DFT results

Crystal	Case	Method	Remark	Result
bare Mo(110) surface	C atom (bonded to 3 H, and to 3 Mo of the surface) of intact adsorbed CH3, surface concentration Γ = 0.89 nm⁻²	r2SCAN ΔSCF on r2SCAN+rVV10 geometries	not checked against measurements	C 1s BE shift from C with 4 bonded H neighbors in CH4 vapor (WF of the adsorbate-free surface added) -2.03 eV; C 1s binding-energy shift excluding final-state relaxation, with the pre-adsorption surface work function added (reference: C bonded to 4 H in gas-phase CH4) 2.07 eV; final-state (FS) term of the C 1s CLS (ref. C bound to 4 H in CH4 gas, adsorbate-free surface WF added) -4.10 eV
bare (0001) β-Si3N4	C atom (in C8H19N2Si; bonded to 3 H and C; one of 6 alike) of reacted SiH2(NHtBu)2 (split into C8H19N2Si (on N and Si), H (on Si) and 2 × H (on N)), surface concentration Γ = 0.67 nm⁻²	HSE06 ΔSCF on r2SCAN+rVV10 geometries	not checked against measurements; the surface is metastable, as it has a lower form; other products may be lower	core-level C 1s binding-energy shift (relative to C bonded to 3 H and C in gaseous SiH2(NHtBu)2) -0.34 eV